We ran r2SCAN meta-GGA on Hg4P6N12O (space group I-43m, No. 217) and found that its calculated lowest direct band-gap energy E_dir is 1.408 eV.
We ran DFT-LDA on CoPd2IrGe8 (space group C2, No. 5) (P = 9 GPa) and found that its volume per atom is 15.0 Å^3/atom.
When UAl2 (Fd-3m) is measured, a = 7.76 Å (MgCu2 type (C15)) and the density is 8.138 g/cm³ (face-centered cubic). When UAl2 (space group Fd-3m) is calculated with GGA-PBEsol, the unit-cell edge length a is 7.614 Å, the calculated density is 8.789 g/cm³, the nearest-neighbor distance averaged over all atoms is 2.847 Å, the d_min(Al–first shell) is 2.692 Å and the d_max from Al to its first coordination shell is 2.692 Å.
When double perovskite NaLa2TaO6 (applied [010]–[001] shear of +1.5%) is calculated with GGA-PBEsol (remark: doubtful), the hole effective mass (harmonic mean over directions) is 2.961 m_e.
When carbon dioxide-III (P = 2 GPa) is calculated with HSE06+D3, the calculated lowest direct band-gap energy E_dir is 9.145 eV.
When Hf2Sn3Te10 (space group P-3m1, No. 164) (under biaxial strain of +2% in the (0001) plane) is calculated with r2SCAN+D3(BJ), the strain along the (0001) plane normal is -2.525 %.
We ran DFT-LDA on PtIrNi2Al4 (space group Pmm2, No. 25) and found that its density of states within about 0.2 eV of the Fermi energy is 0.341 states/eV per atom.
We ran PET-OMat-S (machine-learned potential) on Co4Ni (space group Immm) (-2% biaxial strain in the (100) plane) and found that its volume per atom is 10.5 Å^3/atom.
When Hf3CdC2 (space group P63/mmc) (+1.6% biaxial strain in the (11-20) plane) is calculated with r2SCAN meta-GGA, the unit-cell edge length a is 3.323 Å, the c is 20.59 Å, the calculated density is 11.47 g/cm³, the nearest-neighbor distance averaged over all atoms is 2.412 Å, the d_min(Hf–first shell) is 2.226 Å and the d_max from Hf to its first coordination shell is 2.384 Å.
We ran HSE06 hybrid DFT on ilmenite cadmium metastannate (+2% [11-20] uniaxial strain, lateral dimensions fixed) and found that its nearest-neighbor distance averaged over all atoms is 2.093 Å, its d_min(Cd–first shell) is 2.234 Å and its d_max from Cd to its first coordination shell is 2.522 Å.
We ran r2SCAN meta-GGA on K6AsBi (space group P-6m2, No. 187) (under biaxial strain of -1% in the (10-10) plane) and found that its volume per atom is 40.7 Å^3/atom.
We ran GGA-PBEsol on MnCoNi2Al4 (space group P4/mmm, No. 123) and found that its volume per atom is 11.7 Å^3/atom.
We ran HSE06 hybrid DFT on MnAg3 (space group Pm-3m, No. 221) (remark: not the ground state) and found that its calculated energy gap is 0.00 eV.
We ran r2SCAN+rVV10 on TiCoPtAl (space group F-43m, No. 216) (-2.4% [001] uniaxial strain) and found that its net spin moment is 0.50 μB per atom.
We ran optPBE-vdW on TiWCo5RhAl4 (space group Pmmm, No. 47) and found that its net spin moment is 0.22 μB per atom.
We ran MS2 on Mg3Y3PtCu2 (space group P-62m, No. 189) (P = 2 GPa) and found that its density of states within about 0.2 eV of the Fermi energy is 0.988 states/eV per atom.
We ran mTASK on Nb2MnIn (space group P4/mmm, No. 123) (under biaxial strain of -0.5% in the (001) plane) and found that its density of states within about 0.2 eV of the Fermi energy is 0.605 states/eV per atom and its mean Fermi velocity ⟨vF⟩ is 4.440 10⁵ m/s.
When ZnTi4In5 (space group P4/mmm, No. 123) is calculated with r2SCAN meta-GGA, the formation enthalpy is -0.15 eV/atom.
We ran TPSSh on ScInS2 (space group R3m) and found that its calculated energy gap is 0.71 eV.
When NbRu2Zn (space group Fm-3m) is calculated with RPA@r2SCAN, the formation enthalpy is -0.29 eV/atom.
When La4Pd3Rh (space group P-1, No. 2) (under biaxial strain of +1% in the (001) plane) is calculated with r2SCAN meta-GGA, the unit-cell edge length a is 7.532 Å, the lattice constant b is 7.548 Å, the c is 7.888 Å, the calculated density is 8.016 g/cm³, the nearest-neighbor distance averaged over all atoms is 2.980 Å and the d_min(La–first shell) is 2.943 Å.
When InSb3Se2Te4 (space group Imm2, No. 44) is calculated with HSE06 hybrid DFT, the density of states within about 0.2 eV of the Fermi energy is 0.381 states/eV per atom.
When NiCu6In (space group P-6m2, No. 187) is calculated with PET-OMat-S (machine-learned potential), the wavenumber of the lowest-lying optical phonon at the Brillouin zone centre (negative if imaginary) is 83.53 1/cm.
We ran GAM on C7H10O5 (space group P1, No. 1) and found that its calculated energy gap is 4.74 eV.
We ran HSE06 hybrid DFT on Zn5HgSe3Te3 (space group P3m1) (at 1 GPa) and found that its calculated lowest direct band-gap energy E_dir is 1.268 eV and its median optical transition energy is 5.537 eV.
When PbCdSe2 (space group Pmc21) is calculated with MACE-MPA-0 (machine-learned potential), the formation enthalpy is -0.53 eV/atom.
We ran HSE06 hybrid DFT on Sn3Si3N8 (space group C2, No. 5) and found that its unit-cell edge length a is 9.690 Å, its lattice constant b is 7.006 Å, its c is 6.752 Å, its calculated density is 5.469 g/cm³, its nearest-neighbor distance averaged over all atoms is 1.794 Å and its conventional unit cell angle β is 133.0 °.
When BaAgNiAl5 (space group C2/m, No. 12) (+1.5% [010] uniaxial strain) is calculated with PET-MAD-S 1.6 (machine-learned potential), the volume per atom is 19.7 Å^3/atom.
As measured, Se (trigonal, P3121) has a hole mass of 1.4 m_e (density-of-states). We ran PBEsol+D3+SOC on rhombohedral selenium (space group R-3, No. 148) and found that its hole effective mass (harmonic mean over directions) is 1.202 m_e.
We ran rVV10 on CrPd8 (space group I4/mmm, No. 139) (non-spin-polarized) and found that its calculated energy gap is 0.00 eV.
When NiAuSn8 (space group C222) (-2% biaxial strain in the (001) plane) is calculated with GGA-PBEsol, the volume per atom is 22.8 Å^3/atom.
We ran DFT-LDA on FeB2 (space group P6/mmm) and found that its density of states within about 0.2 eV of the Fermi energy is 0.699 states/eV per atom, its mean Fermi velocity ⟨vF⟩ is 3.500 10⁵ m/s and its maximum spin magnetic moment on a single atom is 0.000 μ_B.